an isolated pair of neutral Sc and Tc atoms, lowest electronic state found, relative to the separate atoms | scalar-relativistic LDA (remark: not checked against measurements) | E_int at R = 1.2 Å 32.09 eV | E_int at R = 1.3 Å 16.22 eV | E_int at R = 1.4 Å 6.430 eV | E_int at R = 1.5 Å 0.666 eV | E_int at R = 1.6 Å -2.452 eV | E_int at R = 1.8 Å -4.844 eV
single gas-phase pair of neutral Ru and Ir atoms, state: lowest found, energy reference: free atoms | scalar-relativistic Hartree-Fock (remark: not checked against measurements; lacks spin-orbit coupling, which matters here) | E_int at R = 1.1 Å 148.1 eV | E_int at R = 1.2 Å 89.98 eV | E_int at R = 1.3 Å 54.70 eV | E_int at R = 1.4 Å 33.42 eV | E_int at R = 1.5 Å 20.79 eV | E_int at R = 1.6 Å 13.46 eV
an isolated pair of neutral Ca and Cd atoms, lowest electronic state found, relative to the separate atoms | scalar-relativistic MP2 (remark: not checked against measurements) | E_int at R = 1.3 Å 44.64 eV | E_int at R = 1.4 Å 31.39 eV | E_int at R = 1.5 Å 22.48 eV | E_int at R = 1.6 Å 16.44 eV | E_int at R = 1.8 Å 9.114 eV | E_int at R = 2 Å 5.304 eV
an isolated pair of neutral Se and Ag atoms, lowest electronic state found, relative to the separate atoms | scalar-relativistic ωB97M-V (remark: not checked against measurements) | E_int at R = 0.3 Å 9748.1 eV | E_int at R = 0.35 Å 6549.0 eV | E_int at R = 0.4 Å 4625.2 eV | E_int at R = 0.45 Å 3289.1 eV | E_int at R = 0.5 Å 2341.7 eV | E_int at R = 0.6 Å 1283.1 eV
an isolated pair of neutral Mg and Al atoms, lowest electronic state found, relative to the separate atoms | scalar-relativistic Hartree-Fock (remark: not checked against measurements) | E_int at R = 0.1 Å 11609.5 eV | E_int at R = 0.125 Å 8156.9 eV | E_int at R = 0.15 Å 6030.2 eV | E_int at R = 0.2 Å 3588.4 eV | E_int at R = 0.25 Å 2269.5 eV | E_int at R = 0.3 Å 1504.4 eV
single gas-phase pair of neutral Mo and In atoms, state: lowest found, energy reference: free atoms | scalar-relativistic PBE0 (remark: not checked against measurements) | E_int at R = 0.8 Å 585.2 eV | E_int at R = 0.9 Å 357.2 eV | E_int at R = 1 Å 227.5 eV | E_int at R = 1.1 Å 149.8 eV | E_int at R = 1.2 Å 100.5 eV | E_int at R = 1.3 Å 68.08 eV
single gas-phase pair of neutral Nb and Hf atoms, state: lowest found, energy reference: free atoms | scalar-relativistic Hartree-Fock (remark: not checked against measurements) | E_int at R = 0.35 Å 9918.4 eV | E_int at R = 0.4 Å 6801.3 eV | E_int at R = 0.45 Å 4776.3 eV | E_int at R = 0.5 Å 3369.3 eV | E_int at R = 0.6 Å 1758.3 eV | E_int at R = 0.7 Å 997.0 eV
single gas-phase pair of neutral Si and Ag atoms, state: lowest found, energy reference: free atoms | scalar-relativistic Hartree-Fock (remark: not checked against measurements) | E_int at R = 0.2 Å 11696.4 eV | E_int at R = 0.25 Å 7184.6 eV | E_int at R = 0.3 Å 4754.8 eV | E_int at R = 0.35 Å 3317.1 eV | E_int at R = 0.4 Å 2343.6 eV | E_int at R = 0.45 Å 1677.8 eV
an isolated pair of neutral Ge and Sr atoms, lowest electronic state found, relative to the separate atoms | scalar-relativistic r2SCAN (remark: not checked against measurements) | E_int at R = 0.3 Å 7844.1 eV | E_int at R = 0.35 Å 5278.4 eV | E_int at R = 0.4 Å 3681.5 eV | E_int at R = 0.45 Å 2622.6 eV | E_int at R = 0.5 Å 1928.9 eV | E_int at R = 0.6 Å 1080.4 eV
single gas-phase pair of neutral Mn and Os atoms, state: lowest found, energy reference: free atoms | scalar-relativistic MP2 (remark: not checked against measurements) | E_int at R = 0.3 Å 10440.4 eV | E_int at R = 0.35 Å 6932.1 eV
single gas-phase pair of neutral C and Ar atoms, state: lowest found, energy reference: free atoms | scalar-relativistic LDA (remark: not checked against measurements) | E_int at R = 2.4 Å -0.322 eV
single gas-phase pair of neutral Ge and La atoms, state: lowest found, energy reference: free atoms | scalar-relativistic r2SCAN (remark: not checked against measurements; r2SCAN's free La atom has a configuration that isn't the lowest in CCSD(T)) | E_int at R = 1 Å 199.9 eV | E_int at R = 1.1 Å 132.8 eV | E_int at R = 1.2 Å 89.35 eV | E_int at R = 1.3 Å 59.96 eV | E_int at R = 1.4 Å 39.76 eV | E_int at R = 1.5 Å 25.88 eV
single gas-phase pair of neutral Nb and Ag atoms, state: lowest found, energy reference: free atoms | scalar-relativistic Hartree-Fock (remark: not checked against measurements) | E_int at R = 0.7 Å 951.6 eV | E_int at R = 0.8 Å 560.1 eV | E_int at R = 0.9 Å 334.3 eV | E_int at R = 1 Å 205.9 eV | E_int at R = 1.1 Å 130.6 eV | E_int at R = 1.2 Å 84.92 eV
single gas-phase pair of neutral B and Hf atoms, state: lowest found, energy reference: free atoms | scalar-relativistic LDA (remark: not checked against measurements; lacks spin-orbit coupling, which matters here) | E_int at R = 1.3 Å 6.302 eV | E_int at R = 1.4 Å 2.586 eV | E_int at R = 1.5 Å 0.160 eV | E_int at R = 1.6 Å -1.409 eV | E_int at R = 1.8 Å -3.007 eV
single gas-phase pair of neutral Ge and Lu atoms, state: lowest found, energy reference: free atoms | scalar-relativistic ωB97M-V (remark: not checked against measurements) | E_int at R = 0.35 Å 7956.5 eV | E_int at R = 0.4 Å 5362.8 eV | E_int at R = 0.45 Å 3750.7 eV | E_int at R = 0.5 Å 2694.4 eV | E_int at R = 0.6 Å 1444.7 eV | E_int at R = 0.7 Å 790.7 eV
single gas-phase pair of neutral Na and Ag atoms, state: lowest found, energy reference: free atoms | scalar-relativistic CCSD(T) (remark: not checked against measurements) | E_int at R = 0.2 Å 9487.9 eV | E_int at R = 0.25 Å 5827.1 eV | E_int at R = 0.3 Å 3819.1 eV | E_int at R = 0.35 Å 2650.9 eV | E_int at R = 0.4 Å 1908.7 eV | E_int at R = 0.45 Å 1383.1 eV
single gas-phase pair of neutral Be and Zn atoms, state: lowest found, energy reference: free atoms | scalar-relativistic ωB97M-V (remark: not checked against measurements) | E_int at R = 2.4 Å 0.191 eV
an isolated pair of neutral Ca and Sb atoms, lowest electronic state found, relative to the separate atoms | scalar-relativistic r2SCAN (remark: not checked against measurements) | E_int at R = 0.6 Å 1026.7 eV | E_int at R = 0.7 Å 604.9 eV | E_int at R = 0.8 Å 378.7 eV | E_int at R = 0.9 Å 249.5 eV | E_int at R = 1 Å 170.0 eV | E_int at R = 1.1 Å 116.8 eV
single gas-phase pair of neutral Li and Ir atoms, state: lowest found, energy reference: free atoms | scalar-relativistic r2SCAN (remark: not checked against measurements) | E_int at R = 0.4 Å 716.3 eV | E_int at R = 0.45 Å 511.7 eV | E_int at R = 0.5 Å 372.2 eV | E_int at R = 0.6 Å 206.9 eV
single gas-phase pair of neutral Ni and Nb atoms, state: lowest found, energy reference: free atoms | scalar-relativistic PBE0 (remark: not checked against measurements) | E_int at R = 0.25 Å 11591.6 eV | E_int at R = 0.3 Å 7459.1 eV | E_int at R = 0.35 Å 4990.2 eV | E_int at R = 0.4 Å 3476.5 eV | E_int at R = 0.45 Å 2474.8 eV | E_int at R = 0.5 Å 1806.5 eV
single gas-phase pair of neutral Na and Te atoms, state: lowest found, energy reference: free atoms | scalar-relativistic r2SCAN (remark: not checked against measurements) | E_int at R = 0.25 Å 6288.2 eV | E_int at R = 0.3 Å 4173.4 eV | E_int at R = 0.35 Å 2913.2 eV | E_int at R = 0.45 Å 1495.7 eV | E_int at R = 0.5 Å 1101.8 eV | E_int at R = 0.6 Å 638.1 eV
single gas-phase pair of neutral Rh and Hf atoms, state: lowest found, energy reference: free atoms | scalar-relativistic ωB97M-V (remark: not checked against measurements; lacks spin-orbit coupling, which matters here) | E_int at R = 1.1 Å 128.2 eV | E_int at R = 1.2 Å 76.22 eV | E_int at R = 1.3 Å 44.20 eV | E_int at R = 1.4 Å 24.36 eV | E_int at R = 1.5 Å 12.12 eV | E_int at R = 1.6 Å 4.696 eV
an isolated pair of neutral Pb and Bi atoms, lowest electronic state found, relative to the separate atoms | scalar-relativistic PBE0 (remark: not checked against measurements) | E_int at R = 1 Å 454.5 eV | E_int at R = 1.1 Å 290.5 eV
single gas-phase pair of neutral P and Bi atoms, state: lowest found, energy reference: free atoms | scalar-relativistic LDA (remark: not checked against measurements) | E_int at R = 0.7 Å 622.0 eV | E_int at R = 0.8 Å 379.2 eV | E_int at R = 0.9 Å 236.0 eV
single gas-phase pair of neutral Be and Ru atoms, state: lowest found, energy reference: free atoms | scalar-relativistic Hartree-Fock (remark: not checked against measurements) | E_int at R = 0.125 Å 8161.7 eV | E_int at R = 0.15 Å 5903.2 eV | E_int at R = 0.2 Å 3465.7 eV | E_int at R = 0.25 Å 2250.8 eV | E_int at R = 0.3 Å 1515.9 eV | E_int at R = 0.35 Å 1039.5 eV
single gas-phase pair of neutral Al and Ge atoms, state: lowest found, energy reference: free atoms | scalar-relativistic Hartree-Fock (remark: not checked against measurements) | E_int at R = 0.5 Å 831.7 eV | E_int at R = 0.6 Å 490.2 eV | E_int at R = 0.7 Å 284.9 eV | E_int at R = 0.8 Å 168.3 eV | E_int at R = 0.9 Å 104.2 eV | E_int at R = 1 Å 67.71 eV
single gas-phase pair of neutral Mo and Ta atoms, state: lowest found, energy reference: free atoms | scalar-relativistic PBE0 (remark: not checked against measurements; lacks spin-orbit coupling, which matters here) | E_int at R = 1.8 Å -1.343 eV | E_int at R = 2 Å -2.960 eV
single gas-phase pair of neutral Rb and Re atoms, state: lowest found, energy reference: free atoms | scalar-relativistic ωB97M-V (remark: not checked against measurements; lacks spin-orbit coupling, which matters here) | E_int at R = 1.1 Å 146.8 eV | E_int at R = 1.2 Å 95.35 eV | E_int at R = 1.3 Å 62.92 eV | E_int at R = 1.4 Å 42.08 eV | E_int at R = 1.5 Å 28.10 eV | E_int at R = 1.6 Å 18.66 eV
single gas-phase pair of neutral Li and Mo atoms, state: lowest found, energy reference: free atoms | scalar-relativistic ωB97M-V (remark: not checked against measurements) | E_int at R = 0.35 Å 790.8 eV | E_int at R = 0.4 Å 563.5 eV | E_int at R = 0.45 Å 408.2 eV | E_int at R = 0.5 Å 301.0 eV | E_int at R = 0.6 Å 172.7 eV | E_int at R = 0.7 Å 105.3 eV
single gas-phase pair of neutral Ar and V atoms, state: lowest found, energy reference: free atoms | scalar-relativistic CCSD(T) (remark: not checked against measurements) | E_int at R = 1.8 Å 3.743 eV | E_int at R = 2 Å 1.732 eV | E_int at R = 2.2 Å 0.892 eV | E_int at R = 2.4 Å 0.544 eV | E_int at R = 2.6 Å 0.378 eV | E_int at R = 2.8 Å 0.270 eV
isolated Kr⁰–Kr⁰ atom pair, state: lowest found, energy reference: free atoms | scalar-relativistic Hartree-Fock (remark: the same calculation in r2SCAN missed its lab check on noble gases' repulsion below 80 eV) | E_int at R = 2.2 Å 5.416 eV | E_int at R = 2.4 Å 2.985 eV | E_int at R = 2.6 Å 1.625 eV | E_int at R = 2.8 Å 0.874 eV | E_int at R = 3 Å 0.466 eV | E_int at R = 3.25 Å 0.209 eV
single gas-phase pair of neutral Ti and Sb atoms, state: lowest found, energy reference: free atoms | scalar-relativistic Hartree-Fock (remark: not checked against measurements) | E_int at R = 1.2 Å 81.34 eV | E_int at R = 1.3 Å 55.47 eV | E_int at R = 1.4 Å 38.45 eV | E_int at R = 1.5 Å 26.49 eV | E_int at R = 1.6 Å 18.34 eV | E_int at R = 1.8 Å 8.949 eV